First-principles data

formula; case; functional; remark; log10 uptake-rate ratio, Cu(111) over HfO2, at 150 °C (lower bound); log10 uptake-rate ratio, Cu(111) over HfO2, at 250 °C (lower bound); upper limit of log10 of the uptake rate on Cu(111) over that on HfO2 at 150 °C; upper limit of log10 of the uptake rate on Cu(111) over that on HfO2 at 250 °C
bare Cu(111) versus amorphous HfO2 with 6.7 OH per nm²; "initial uptake of dichlorobis(cyclopentadienyl)hafnium after the inhibitor butanethiol (100 Pa; a layer with a one-molecule gap in each cell wherever it stays), precursor at 10 Pa"; transition-state theory on rev-vdW-DF2//r2SCAN+rVV10 (no better than guessing on published processes); "this method missed its lab check on sticking probabilities; first steps on ideal surfaces, not a film's selectivity; one patch of a glass that a learned potential made; the limits are for a further step that takes 1 s or no time; this approach missed its lab check on selectivity; uptake on Cu(111) is rough; uptake on HfO2 is rough"; -30.2; -27.2; -27.6; -22.8